{"formula": "Cl₆KSb", "sg": "No. 148", "xc": "PBE", "density [g/cm³]": 2.34, "energy above competing phases [meV/atom]": 20, "cohesive energy [eV/atom]": 2.59}